otherwise clean silicon (001)-(2×1) surface whose top atomic layer is germanium, reaction Ge2H5* → GeH2* + GeH3* (decomposition of an adsorbed fragment; the group's GeH3 moves to a surface Ge atom that is three or more bonds from its site, and its Ge atom bonds to a surface Ge atom that is bonded to its site) at the two atoms of one dimer (Ge-Ge2H5 and Ge-H), surface cell area 2.36 nm²
functional: transition-state theory on RPBE//r²SCAN+rVV10
remark: r2SCAN+rVV10 missed its lab check on barriers; a lower path may exist; other bonds change too
log10 k (k in s⁻¹) at 400 °C: -1.6
log10 k (k in s⁻¹) at 600 °C: 2.1
log10 k (k in s⁻¹) at 800 °C: 4.3
log10 k (k in s⁻¹) at 1000 °C: 5.9